Computed values

[DFT-r2SCAN] rutile CrO₂(301) surface [P4₂/mnm], outermost layer O, subsurface Cr: change in distance of the outermost O atoms from the slab midplane on relaxation = 0.91 Å
[DFT-r2SCAN] θ-Al₂O₃ [C2/m], Mg_Al–Va_Al pair (remark: Mg_Al–v_Al can rearrange into a lower defect): charge-state transition level (1-/2-) referenced to the VBM = 0.68 eV